DFT results

r2SCAN meta-GGA predicts that Ca5P9 in Fdd2 has a mean Bader charge (Ca) of 1.45 e and a mean Bader charge (P) of -0.80 e.